* 24-formula-unit anatase TiO₂ cell containing 2 In_Ti and 1 oxygen vacancy (V_O), minimum-energy arrangement among those tried, cell and ions relaxed to zero stress, Pmm2, a ≤ b along the undistorted anatase axes: PBEsol on r2SCAN+rVV10 geometries (remark: this method missed its lab check) electronic contribution to the permittivity along a 6.53, b-axis optical permittivity 6.21, c-axis electronic dielectric constant 5.95
* isolated neutral Ag–Hf atom pair, unrestricted formalism, lowest electronic state obtained: scalar-relativistic r2SCAN ⟨S²⟩ at 1.5 Å 3.76, ⟨S²⟩ at 1.6 Å 3.77, ⟨S²⟩ at 1.8 Å 3.77, ⟨S²⟩ at 2 Å 3.77, ⟨S²⟩ at 2.2 Å 3.77, ⟨S²⟩ at 2.4 Å 1.52
* α-gallium mononitride, As replacing N (AsN), spin magnetic moments of 1 and 0 μB in charge states +1 and 0, respectively: HISS (remark: such values missed their lab check) reorganization energy in charge state +1, from the optimized geometry of charge state 0 0.50 eV, S (q = +1, from the q = 0 geometry) 11, effective phonon energy ħΩ in charge state +1, along the +1/0 configuration coordinate 36 meV, reorganization energy in charge state 0, from the optimized geometry of charge state +1 0.59 eV, S (q = 0, from the q = +1 geometry) 12, effective phonon energy ħΩ in charge state 0, along the +1/0 configuration coordinate 43 meV
* clean Ru(0001) surface, band of the Ru-O stretch of O bonded to Mo and Ru (mixed with the skeletal bend at Mo bonded to Cl, two O and three Ru; Mo-Cl stretch of Cl bonded to Mo; the higher in wavenumber of 2 such; one mode per cell) at the reacting site after the step MoO2Cl2 → MoO2Cl* + Cl*, A_cell = 1.0 nm²: rev-vdW-DF2 (remark: not checked against measurements; the product may have lower forms) absolute IR intensity A per cell (E-field perpendicular to the surface) 22 km/mol
* *SiCl₃CH₃ → *CH₃ + *SiCl₃ on the Si-terminated (111) facet of NiSi₂: r2SCAN+rVV10//rev-vdW-DF2 (remark: the same calculation in rev-vdW-DF2 missed its lab check) E_TS − E_IS, with the adsorbed reactant as initial state 1.88 eV, saddle-point energy with respect to the gaseous reactant 1.46 eV
* an isolated pair of neutral C and Ti atoms, lowest electronic state found, relative to the separate atoms: scalar-relativistic r2SCAN (remark: not checked against measurements) V(r = 0.35 Å) 842.8 eV, V(r = 0.4 Å) 607.4 eV, V(r = 0.45 Å) 451.8 eV, V(r = 0.5 Å) 341.3 eV
* amorphous SiO2 with 4.1 OH per nm², carrying the product of Mo(CO)6 → Mo(CO)5* + CO, reaction Mo(CO)5* + H2 → Mo(CO)5(H2) (which leaves the surface), 1.45 nm² cell: optB88-vdW//r2SCAN+rVV10 (remark: not checked against measurements; one patch of a glass that a learned potential made; the slab has a lower form) E_a from the adsorbed state 0.45 eV, E_TS − E(separated reactants) 0.36 eV, reaction energy to the adsorbed products, relative to the separated reactants 0.09 eV, ΔE_rxn (separated reactants → separated products) 1.06 eV, reaction energy for desorption of the gaseous product 0.97 eV
* boundary in a bicrystal of WC-type TaN twinned on (112̄4): r²SCAN shortest N–N interatomic distance 2.64 angstrom, smallest distance between an nitrogen atom and any tantalum atom 1.99 angstrom, shortest Ta–Ta interatomic distance 2.78 angstrom
* AlSc (Pm3̄m), interstitial H (Hᵢ) diffusion, at the highest-energy saddle point for 3D diffusion, H coordinated by 2 Sc and 1 Al: r²SCAN (remark: rough, from a coarse k-mesh) trace of the relaxation volume tensor 3.8 Å^3
* bare Rh(111), reaction SiH3(NiPr2) → SiH3* + NiPr2* (dissociative adsorption), 0.99 nm² cell: r2SCAN+rVV10 (remark: crowded by its periodic images; other bonds change too; r2SCAN+rVV10's magnetism here may be an artefact) ΔZPE of reaction (separated reactants → product) -0.22 eV
* C54 TiSi₂ with P substituted on Si sites at the (011) twin boundary, boundary solute density of one atom per 1.13 nm², a, b and c assigned from shortest to longest axis: RPBE (remark: not checked against measurements; the fracture surfaces are metastable) Rice-Wang strengthening energy per solute atom (positive = strengthening, negative = embrittling), solute in its most stable site on either fracture surface -0.48 eV
* amorphous MoO3 with 4.1 OH per nm² (a model of molybdenum's native oxide), tetrakis(dimethylamido)hafnium adsorbed on a full inhibitor layer of acetic acid (bound by AcOH + OH* → C2H3O2* + H2O; 4.1 per nm²), less one molecule per cell,, 1.46 nm² cell, gas at 10 Pa: transition-state theory on rev-vdW-DF2//r2SCAN+rVV10 (remark: not checked against measurements; a structure isn't fully relaxed; its electronic state is in doubt; one patch of a glass that a learned potential made; the reference layer relaxed to a lower form; with estimated vibrations) log10 of the equilibrium fractional coverage by the intact molecule at 250 °C, ignoring reactions -4.8
* Be-doped m-HfO₂ (P21/c), 3.12 cat% Be, with 1.56% compensating O vacancies, epitaxial constraint: polar phase (001), biaxial strain +2%, orientation of lowest energy for this phase, 1 SQS, Hf₃₁BeO₆₃: r2SCAN+rVV10 (remark: not checked against measurements) ε_r^S (static, mean) 17.0, clamped out-of-plane static permittivity, with the long and twofold axes both in the film plane 19.0, tr(ε_∞)/3 4.49, smallest principal component of the clamped static dielectric tensor 14.4, intermediate principal value of the clamped static dielectric tensor 17.6, highest principal static relative permittivity at constant strain 19.0
* fluorinated hexagonal wurtzite (P6_3mc) ZnO(101̄0) with 11.9 F/nm², ligand transfer F* + Sn(acac)2 → acac* + SnF(acac), which hands acac to a top Zn atom (originally bonded to 4 F and 1 O), A = 1.34 nm² per surface cell: r2SCAN+rVV10 (remark: the surface is metastable, as it has a lower form) change in zero-point energy on adsorption, before reaction 0 eV
* w-ZnO:Mg with Mg at 50% of cation sites, (0001) film with ε_xx = ε_yy = -2% in the film plane, one Zn₂₄Mg₂₄O₄₈ SQS supercell, all dipoles reversed together via the layered hexagonal structure: LDA (remark: not checked against measurements) energy barrier for polarization reversal 310.3 meV per formula unit, energy difference between the reversed and initial states at fixed dopant positions -0.1 meV per formula unit
* HfSi (hafnium monosilicide) (Pnma), (111)-oriented surface, outer planes as cut: Si/Hf/Hf/Si at depths of 0.0/0.3/0.6/0.9 Å, axes: 6.9 × 3.8 × 5.2 Å: optB88-vdW//rev-vdW-DF2 (remark: not checked against measurements) work function 4.29 eV
* clean Si(001)-2×1, with one Sn atom just under the site, reaction GeH4(g) → GeH3* + H* (dissociative adsorption) at the two atoms of one dimer (bare Si and bare Si), 2.36 nm² cell: r2SCAN+rVV10 (remark: not checked against measurements) adsorption energy before reaction (negative if bound) -0.42 eV, reaction energy relative to the separated reactants -2.39 eV
* isolated neutral O–Tc atom pair, head-on approach along the lowest potential curve found, at the stated c.m. energy: scalar-relativistic PBE0 (remark: not checked against measurements) r_min(E = 1000 eV) 0.4395 angstrom, r_min(E = 3000 eV) 0.2871 angstrom
* a-InGaZnO₄ (cooling rate 270 K/ps), O atom (bonded to 3 In and 1 Zn; 2.72 Å from the defect) at an O vacancy holding one H (charge +1; as H on metal; the missing O was bonded to 2 In and 2 Zn; nearest metals Zn at 2.0 Å, Zn at 2.0 Å, In at 2.1 Å, Zn at 3.2 Å and Ga at 3.3 Å): LAK on r2SCAN geometries (remark: such values missed their lab check; a learned potential made the glass; includes a lasting rearrangement of the glass) NQCC C_Q for ¹⁷O -3.04 MHz
* gaseous SiCl3(OPh)⁺, doublet, cation of: trichloro(phenoxy)silane: ωB97X-D3(BJ) charge on the Si atom from Hirshfeld population analysis (HPA) 0.43 e, lowest Hirshfeld (stockholder) charge at any one chlorine centre -0.03 e, highest net charge on an individual chlorine atom from Hirshfeld population analysis -0.01 e, Hirshfeld charge on the phenoxo ligand 0.64 e, Si Hirshfeld spin population 0.01, Hirshfeld ρ_s per Cl atom 0.00
* pseudomorphic Ag on clean Ti-terminated TiN(111): r2SCAN+rVV10 (remark: this method missed its lab check on wetting; the slab's magnetism may be an artefact) energy per atom to add ML 1, referenced to strain-free bulk metal (negative if wetting) -0.50 eV, energy cost per atom of growing monolayer 2 from strain-free bulk metal -0.04 eV, energy cost per atom of growing monolayer 3 from strain-free bulk metal 0.06 eV, Δγ = (E_ML/sub − E_sub − N E_bulk)/A -1.04 J/m^2, average energy per atom to desorb the whole first monolayer as free atoms 3.67 eV
* the aqueous cleavage of the Ti-O bond of Ti(OH)2F-OTi(OH)3 (a cluster model of TiO2) by HF2⁻, 3 further explicit waters, etchant at 1 mol/L, a path on which the metal first binds the new group: PBE0-D3(BJ)/SMD//B3LYP-D4 (remark: this method missed its lab check; includes the metal's uptake of water; the metal may hold too few waters; forms with a further bridge, which can be much lower, were left out) Gibbs free energy of the reactant complex relative to the separated reactants at 25 °C -2.6 kJ mol⁻¹, G(TS1) − G(separated reactants) for Ti–F bond formation with H transfer at 25 °C 8.3 kJ mol⁻¹, Gibbs energy change at 25 °C from the separated reactants to the first intermediate (bond uncleaved, metal bearing a new group other than water) -38.5 kJ mol⁻¹, ΔG_TS2 relative to the free reactants (Ti-F bond forming, T = 25 °C) -7.4 kJ mol⁻¹, ΔG(IM2) relative to isolated reactants (bond unbroken, new metal-bound group other than H₂O, T = 25 °C) -56.6 kJ mol⁻¹, Gibbs free energy of TS3 (Ti-O bond cleavage) relative to the separated reactants at 25 °C -1.2 kJ mol⁻¹
* Al–Cl bond cleavage in Al(N(CH₃)₂)3Cl* to give Al(N(CH₃)₂)3* and Cl* on the Al-terminated (110) surface of Al₃Ti: r2SCAN+rVV10//rev-vdW-DF2 (remark: this method puts whole depositions too far uphill) reaction energy relative to isolated adsorbed species, without coadsorbate interactions -0.17 eV
* yttrium–oxygen bond rupture by the combined action of HF and H₃O⁺ in water for the Y(OH)₂(H₂O)–OSi(OH)₃ cluster representing yttrium silicate, with 3 extra explicit solvent waters and 1 molar etchant (already assembled), an alternative to the lowest-lying pathway found, new ligand first attaches to the metal center: ωB97M-V/SMD//B3LYP-D4 (remark: this method missed its lab check; the metal has fewer neighbors than in many solids, so may react far more easily than its film; the metal may hold too few waters; ωB97M-V's barriers on metals are below measured ones; forms with a further bridge, which can be much lower, were left out) Gibbs free energy barrier at 25 °C (largest rise from the reactants or any preceding minimum) 55.1 kJ mol⁻¹
* gaseous PdBr⁺, triplet, cation of: palladium monobromide: ωB97X-D3(BJ) zero-point vibrational energy 0.013 eV, vibrational frequency (harmonic) 211 1/cm
* Rh₇Sc₄Ge₆ (Im3̄m), relaxed using the r2SCAN functional: r2SCAN+SOC mean Fermi velocity v_F 3.50 ×10⁵ m/s
* perovskite compound PbTiO₃, (001) film at +3% biaxial strain, space group Amm2: LDA (remark: not checked against measurements; functionals give different space groups) strain energy with respect to the stress-free structure 63.2 meV per formula unit, mean in-plane stress σ_∥ (tension positive) 4.3 GPa
* gaseous CHF3, name: trifluoromethane: ωB97M-V//ωB97X-D3(BJ) IP_ad 13.46 eV
* MgO (magnesium monoxide) (Fm3̄m), Br replacing O (BrO), defect charge +1, concentration 1e20 cm⁻³, carrier-phonon scattering not included: r2SCAN + T-matrix and Boltzmann transport (remark: this method missed its lab check on dopants that give free carriers; the defect's scattering is probably a little low) lattice thermal conductivity at 300 K with defect scattering from force-constant changes only 40.0 W/(m K)
* β-Si₃N₄ (0001) with surface densities of 6.0 nm⁻² for NH₂ and 6.0 nm⁻² for NH, Al atom (bonded to 2 C and Cl, and to N of the surface) of intact adsorbed AlMe2Cl, surface coverage 0.67 nm⁻²: HSE06 ΔSCF on r2SCAN+rVV10 geometries (remark: not checked against measurements) Al 2p3/2 core-level shift (CLS) referenced to Al coordinated by 2 C and Cl in the free AlMe2Cl molecule -3.47 eV
* SiC (carborundum) (F4̄3m): RPBE cell parameter a 4.399 angstrom; vs measured: a = 3.073, c = 7.57 Å (β (3C), hexagonal setting of cubic cell)
* bare TiN(100) slab, MoCl5 adsorbed on a full inhibitor layer of bis(dimethylamino)dimethylsilane (bound by SiMe2(NMe2)2 → SiC4H12N* + C2H6N*; 1.1 per nm²), less one molecule per cell,, slab cell with a surface area of 1.78 nm²: transition-state theory on r2SCAN+rVV10 (remark: not checked against measurements; with estimated vibrations) activation energy for molecular desorption from the Arrhenius equation at 400 °C 6.74 eV, lg(A/s⁻¹) for desorption of the undissociated molecule, T = 400 °C 19.3, log10 of the first-order rate constant for molecular desorption in s⁻¹ at 250 °C -45.6, log10 of the first-order rate constant for molecular desorption in s⁻¹ at 400 °C -31.2, log10 of the first-order rate constant for molecular desorption in s⁻¹ at 550 °C -22.0